With DFT-r2SCAN, we obtain for RbGeIO6 [P312, trigonal] a root-mean-square displacement of oxygen along the c axis at 298 K of 0.104 angstrom and a 298 K rms displacement ⟨u_⊥c²⟩^(1/2) of oxygen atoms of 0.086 angstrom.
With r2SCAN+rVV10, we obtain for Ag2ZnSnTeS3 [Cm, monoclinic] a square root of the a-axis mean-square displacement of Sn at 298 K of 0.113 angstrom, a b-axis RMS displacement of Sn at 298 K of 0.112 angstrom, a root-mean-square displacement of tin along the c axis at 298 K of 0.114 angstrom, a square root of the a-axis mean-square displacement of Te at 298 K of 0.120 angstrom, a b-axis RMS displacement of Te at 298 K of 0.145 angstrom and a root-mean-square displacement of tellurium along the c axis at 298 K of 0.121 angstrom.